compound  case  functional  remark  top of the ALD temperature window over a 50 to 400 °C sweep [°C]
thermal ALD of Ru on Ru(10-11) from Ru(CH2CHCHCH2)(PhEt), then N2H4  doses: 10 Pa for 2 s then 100 Pa for 10 s, with 5 s purges, PhEt: ethylbenzene  a mean-field microkinetic model on RPBE//rev-vdW-DF2 (worse than guessing on published processes)  this model missed its lab check; the precursor already loosens a ligand as it lands; the model has no sink for the precursor's carbon, so any that stays limits growth; no sign that the precursor is stable  400
Co growth on Co(0001) by thermal ALD with alternating pulses of Co(acac)2 and H2O  doses: 10 Pa for 2 s then 100 Pa for 10 s, with 5 s purges, acac: acetylacetonate  a mean-field microkinetic model on optB88-vdW//rev-vdW-DF2 (worse than guessing on published processes)  this model missed its lab check; the model has no sink for the precursor's carbon, so any that stays limits growth; no sign that the precursor is stable; saturation is unsure, as dense layers rebuild the surface  400
thermal ALD of Ni on Ni(111) from Ni(iPr-dad)2, then NH3, then H2  doses: 10 Pa for 2 s then 100 Pa for 10 s then 100 Pa for 10 s, with 5 s purges, iPr-dad: 1,4-diisopropyl-1,4-diazabutadiene  a mean-field microkinetic model on rev-vdW-DF2 (worse than guessing on published processes)  this model missed its lab check; the model has no sink for the precursor's carbon, so any that stays limits growth; no sign that the precursor is stable; the precursor may go on decomposing, so the real window may end far lower; the film may be impure  400